## Ba2Mg3Al (R-3m), neutral Mg vacancy, 24-atom cell
DFT-HSE06 results
density of states within about 0.4 eV of the Fermi level: 0.656 states/eV per atom